Calculated properties

A neutral Ag vacancy (V(Ag)) in trigonal Ag₃O (space group P3̄1m) (24-atom cell) was studied in MS0, where its density of states within about 0.4 eV of the Fermi level equals 0.329 states/eV per atom.
A 2D sheet of monoclinic Ga₃InSe₄ (space group Cm) (2 layers) was studied in rVV10, where its cleavage energy equals 0.32 J/m2.
A Ti atom occupying a W lattice site (Ti(W)) (site 2 of 2) in trigonal W₂Ta₅CN₆ (space group P3m1) (25% Ti) was studied in vdW-DF3-opt2, where its density of states within about 0.4 eV of the Fermi level equals 0.306 states/eV per atom.
Within DFT-r2SCAN, a Mo atom occupying a Sn lattice site (Mo(Sn)) in chalcopyrite cadmium tin diarsenide (1 in 8) is found to have a lattice constant a of 6.129 Å, a lattice constant c of 11.94 Å, a mean distance from the doped site to its 4 nearest neighbours of 2.467 Å and a change in volume per atom of -1.241 %.